Simulation summary

hexagonal VNbC2 (P-6m2) was studied in r²SCAN (remark: doubtful), where its formation energy per atom equals -0.20 eV per atom. A substitutional vanadium impurity at the rhenium site (next to 3 As, 3 Re and 3 S) in rhombohedral Re4As6S3 (R3m) (1/8 substitution) was studied in LDA (remark: doubtful: it includes the strain energy of another functional's geometry), where its substitution energy equals -0.08 eV. O_{i}^0 in monoclinic SrTiO3 (Pm) (relative to the pure elements, supercell of 30 atoms) was studied in r²SCAN (remark: doubtful: it includes the strain energy of another functional's geometry), where its E_form equals 1.71 eV. Within r²SCAN, a substitutional vanadium impurity at the tantalum site in trigonal ordered Ta0.5Nb0.5C (P3m1) (1/9 substitution) (remark: doubtful: it includes the strain energy of another functional's geometry) is found to have a substitution energy of 0.45 eV. orthorhombic Ti2MoN3 (Immm) was studied in PBEsol, where its near-Fermi-level density of states (DOS, window half-width ≈ 0.4 eV) equals 0.444 states/eV per atom. Within PBE, the (11-20) surface plane of layered hexagonal AlN (film thickness 9.9 Å) is found to have an average nearest-neighbor distance of 1.894 angstrom, a vertical distance between the film's topmost and bottommost nuclei of 8.359 angstrom and a smallest interatomic separation of 1.873 angstrom. Within LDA, PdNiGeSi (Pmn21) is found to have a V/N of 13.6 Å³/atom. monoclinic Co3Ni3Sn4Te2S2 (Cm) was studied in SevenNet-l3i5 (machine-learned potential) (remark: doubtful: it relaxed to a cell whose proportions differ from the given one's by over 8%), where its formation energy per atom equals -0.26 eV per atom. The (11-20) surface plane of trigonal Si2CGe (P3m1) (film thickness 8.6 Å) was studied in PBEsol (remark: doubtful: the gap is so narrow that the bands may be crossed or inverted), where its calculated band gap equals 0.07 eV. Within rVV10, a free-standing 2D crystal of rhombohedral MgSiTe3 (R3m) (1-layer) (remark: doubtful) is found to have a work function Φ of 5.69 eV. The (10-10) surface plane of rhombohedral AuInO2 (R-3m) (film thickness 4.8 Å) was studied in r²SCAN, where its γ_surf equals 1.55 J/m2. Within LDA, Bi_{Te} (site 1 of 4) in monoclinic ordered Sn0.2Ge0.8Se0.2Te0.8 (Cm) (1/12 substitution) (remark: doubtful: it includes the strain energy of another functional's geometry) is found to have a substitution energy of 0.90 eV.